Calculations on Si with 1.5×10¹⁴ cm⁻³ B at +0.5% strain with effective-mass theory with HSE06 parameters and dopant level (remark: the next with an even envelope) yield a separation from the next energy level of 26.5 meV. Calculations on GaP:Mg ([Mg] = 2×10¹⁶ cm⁻³, ε = +0.43%) with effective-mass theory with HSE06 parameters and dopant level (remark: the next with an even envelope) yield a separation from the next energy level of 24.8 meV. Calculations on InP with 5×10¹⁶ cm⁻³ Cd at +0.52% strain with VASP (r²SCAN) (remark: the next with an even envelope) yield a separation from the next energy level of 24.4 meV. With VASP (PBEsol), we obtain for strained Si:As (N_As = 5.7×10¹⁴ cm⁻³, ε = +0.11%) (remark: the next with an even envelope) a separation from the next energy level of 5.94 meV. With VASP (r²SCAN), we obtain for GaAs doped with Ge to 1×10¹³ cm⁻³ at a strain of +0.3% (remark: the next with an even envelope) a separation from the next energy level of 12.3 meV. Calculations on InP doped with silicon to a concentration of 1.2×10¹⁵ cm⁻³ at a strain of +0.52% with VASP (r²SCAN) (remark: the next with an even envelope) yield a separation from the next energy level of 25.1 meV. Calculations on GaAs:Hg ([Hg] = 2×10¹⁶ cm⁻³, ε = +0.6%) with VASP (r²SCAN) (remark: the next with an even envelope) yield a separation from the next energy level of 24.7 meV. Calculations on Si with 1×10¹⁷ cm⁻³ Ga at +0.3% strain with VASP (PBEsol) (remark: the next with an even envelope) yield a separation from the next energy level of 20.0 meV. With effective-mass theory with HSE06 parameters and dopant level, we obtain for GaP doped with beryllium to a concentration of 1×10¹⁵ cm⁻³ at a strain of +0.5% (remark: the next with an even envelope) a separation from the next energy level of 28.8 meV. Calculations on InP doped with zinc to a concentration of 1.2×10¹⁵ cm⁻³ at a strain of +0.52% with effective-mass theory with HSE06 parameters and dopant level (remark: the next with an even envelope) yield a separation from the next energy level of 24.9 meV. Calculations on Al-doped Si (2×10¹³ cm⁻³) under +0.315% strain with effective-mass theory with HSE06 parameters and dopant level (remark: the next with an even envelope) yield a separation from the next energy level of 22.9 meV. Calculations on P-doped Si (8.5×10¹⁴ cm⁻³) with VASP (PBEsol) (remark: the next with an even envelope) yield a separation from the next energy level of 7.21 meV.